- A15 V3Pt [Pm-3n], +1.5% uniaxial strain along [110], other dimensions held: MEAM (force field) (remark: without LO-TO splitting) highest Γ-point phonon frequency 262 cm-1
- YCu [P63/mmc], fixed YPt cell: HSE06 magnetization M 0.24 μB/atom